DFT results

- BaNd2S4 (Pnma, No. 62), (3 0 2)-oriented surface: r2SCAN+rVV10 surface energy 0.83 J/m2
- Zr6ON2 (Pnnm, No. 58), (1 0 1)-oriented surface: r2SCAN surface energy 2.22 J/m2
- AgCu2TaS4 (P-42m), (100) surface: r2SCAN surface energy 0.46 J/m2
- Sc6In2O (Fm-3m, No. 225), (1 1 1)-oriented surface: r2SCAN surface energy 1.10 J/m2
- Mg2ZnO3 (Cmc21, No. 36), (1 0 0)-oriented surface: r2SCAN surface energy 1.38 J/m2
- Hf4SiC2 (Cmcm, No. 63), (0 2 3)-oriented surface: r2SCAN+rVV10 surface energy 2.47 J/m2
- SrSc4Si5O17 (P21/m, No. 11), (0 1 0)-oriented surface: r2SCAN surface energy 1.33 J/m2
- A15 Ti3Pd, (1 0 0)-oriented surface: r2SCAN surface energy 2.14 J/m2
- Lu2MnCo2 (Immm, No. 71), (0 0 1)-oriented surface: r2SCAN surface energy 1.44 J/m2
- V3O7 (I4/mmm, No. 139), (1 1 0)-oriented surface: r2SCAN surface energy 0.37 J/m2
- Rb2Pb2O3 (I213, No. 199), (1 1 0)-oriented surface: r2SCAN (remark: may be polar) surface energy 0.46 J/m2
- K2GeSe3 (P-1, No. 2), (1 0 1)-oriented surface: r2SCAN+rVV10 surface energy 0.21 J/m2
- Ca3YIn4 (P4/mmm), (110) surface: r2SCAN surface energy 0.73 J/m2
- OsB (P-6m2, No. 187), (30-31)-oriented surface: r2SCAN surface energy 3.43 J/m2
- CaCuZnGe2 (I-4m2, No. 119), (1 0 2)-oriented surface: r2SCAN surface energy 0.95 J/m2
- CuAl5 (P4/mmm, No. 123), (1 0 3)-oriented surface: r2SCAN+rVV10 surface energy 1.10 J/m2
- La6PtAg5 (Cmmm, No. 65), (1 3 2)-oriented surface: r2SCAN surface energy 0.84 J/m2
- β-DyAl3 (R-3m, No. 166), (02-27)-oriented surface: PBEsol surface energy 1.41 J/m2
- Mg8Be7GeTe16 (I-4, No. 82), (1 1 4)-oriented surface: r2SCAN surface energy 0.32 J/m2
- B-Ta2O5 (C2/c), (111) surface: r2SCAN surface energy 1.01 J/m2
- CaF2 (Fm-3m, No. 225), (1 1 0)-oriented surface: r2SCAN+rVV10 surface energy 0.78 J/m2; vs lab value: CaF2 (Fm-3m): surface energy 0.45 J/m² (298 K)
- LuSc2N3 (P-3m1, No. 164), (10-12)-oriented surface: r2SCAN surface energy 1.32 J/m2
- Ca2Ir (I4/mcm, No. 140), (1 1 0)-oriented surface: r2SCAN surface energy 0.77 J/m2
- Y7AlCr8Te8O48 (P-1, No. 2), (0001)-oriented surface: r2SCAN+U surface energy 1.48 J/m2